BeZn2Si3As6 in Fdd2 was studied in r²SCAN, where its bulk modulus B equals 79 GPa.

BBaFO$_{4}$Si in Cc, No. 9 was studied in r²SCAN, where its bulk modulus B equals 91 GPa.

zirconium tantalum nitride (Zr$_{3}$Ta$_{3}$N) in Fd-3m, No. 227 was studied in r²SCAN, where its bulk modulus B equals 160 GPa.

Within r²SCAN, intermetallic Ni$_{5}$Ir$_{2}$Zn in P4/mmm, No. 123 is found to have a bulk modulus B of 226 GPa.

Within r²SCAN+U, magnesium thorium oxide (Mg$_{6}$ThO$_{8}$) in P4/nmm, No. 129 is found to have a bulk modulus B of 157 GPa.

Ac$_{2}$CsSb$_{2}$Te$_{2}$Y in R-3m, No. 166 was studied in r²SCAN+rVV10, where its bulk modulus B equals 39 GPa.

Within r²SCAN, intermetallic Lu$_{2}$NiAl in Fm-3m, No. 225 is found to have a bulk modulus B of 86 GPa.

Be$_{8}$Ge$_{7}$P$_{16}$Pb in P-4, No. 81 was studied in r²SCAN, where its bulk modulus B equals 88 GPa.

Within r²SCAN+rVV10, gallium sesquitelluride in C222$_{1}$, No. 20 is found to have a bulk modulus B of 34 GPa.

niobium gallium germanide (Nb$_{2}$Ga$_{5}$Ge) in P-4m2, No. 115 was studied in r²SCAN, where its bulk modulus B equals 131 GPa.

potassium indium fluoride (KInF$_{3}$) in P2$_{1}$/c, No. 14 was studied in r²SCAN+rVV10, where its bulk modulus B equals 40 GPa.

gallium hafnium oxide (GaHfO$_{3}$) in P-31m, No. 162 was studied in r²SCAN, where its bulk modulus B equals 122 GPa.

Within r²SCAN, CsC8 in Fddd is found to have a bulk modulus B of 104 GPa.

titanium tungsten carbide (TiW$_{4}$C$_{5}$) in Amm2, No. 38 was studied in r²SCAN, where its bulk modulus B equals 353 GPa.

Cd$_{2}$Na$_{3}$O$_{6}$Sb in C2/c, No. 15 was studied in r²SCAN, where its bulk modulus B equals 93 GPa.

Within GGA-PBEsol, intermetallic Y$_{2}$MgRh$_{2}$ in P4/mbm, No. 127 is found to have a bulk modulus B of 95 GPa.